Calculations on Si8Ta2TiV in #5 with DFT-HSE06 yield a DOS near EF (about ±0.4 eV) of 0.342 states/eV per atom.
Calculations on an In atom occupying an Al lattice site (next to 6 Al, 2 Cu, 4 Ni and 2 Pt) in Al6Cu3Ni2Pt in #107 (x_In = 4.17%) with BEEF-vdW yield a DOS near EF (about ±0.4 eV) of 0.277 states/eV per atom.
With DFT-r2SCAN, we obtain for Cu2InPd3 in #12 a DOS near EF (about ±0.4 eV) of 0.280 states/eV per atom.
Calculations on an Au atom occupying a Pt lattice site in Al6CuPt in #47 (x_Au = 25%) with OFR2 (remark: doubtful: the k-mesh, or the interpolation on it, may be too coarse) yield a DOS near EF (about ±0.4 eV) of 0.357 states/eV per atom.
Calculations on delta′-NTi2 with optB88-vdW yield a DOS near EF (about ±0.4 eV) of 0.497 states/eV per atom.
With DFT-r2SCAN, we obtain for a neutral Mo-on-Ir antisite defect (site 2 of 2) in Ir6MoV in #187 (24-atom supercell) a DOS near EF (about ±0.4 eV) of 0.552 states/eV per atom.
With DFT-PBEsol, we obtain for a neutral Si-site vacancy (next to 2 C) in CSi3 in #63 (32-atom supercell) a DOS near EF (about ±0.4 eV) of 0.207 states/eV per atom.
Calculations on Hf4Ni3PdTi4 in #6 with vdW-DF-cx yield a DOS near EF (about ±0.4 eV) of 1.009 states/eV per atom.
With WC, we obtain for a neutral Pt-on-Si antisite defect (next to 2 Mo, 4 Pt and 2 Si) in MoPt2Si3 in #26 (24-atom supercell) a DOS near EF (about ±0.4 eV) of 0.367 states/eV per atom.
Calculations on a Hf atom occupying a Ca lattice site in CaGe2Rh2 in #139 (on 1 of 5 sublattice sites) with r2SCAN+SOC yield a DOS near EF (about ±0.4 eV) of 0.393 states/eV per atom.
With DFT-HSE06, we obtain for Ni substituting for Si in Ir2Si in Pnma (1 in 8) a DOS near EF (about ±0.4 eV) of 0.348 states/eV per atom.
With HSE12s, we obtain for a neutral In-on-Pt antisite defect in InPtRh2 in #139 (32-atom supercell) a DOS near EF (about ±0.4 eV) of 0.666 states/eV per atom.
With DFT-HSE06, we obtain for a neutral Pt-on-Al antisite in Pt5AlSi in P4/mmm (28-atom cell) a DOS near EF (about ±0.4 eV) of 0.395 states/eV per atom.
With TASK, we obtain for an Ag atom occupying an Ir lattice site in AlGa4Ir in #140 (x_Ag = 12.5%) a DOS near EF (about ±0.4 eV) of 0.296 states/eV per atom.
Calculations on a neutral Y vacancy in YNi5B2 in Immm (32-atom cell) with DFT-PBEsol yield a DOS near EF (about ±0.4 eV) of 0.536 states/eV per atom.
With DFT-PBEsol, we obtain for Pt substituting for Cu in Ca2CuO3 in Immm (11.1% Pt) a DOS near EF (about ±0.4 eV) of 0.114 states/eV per atom.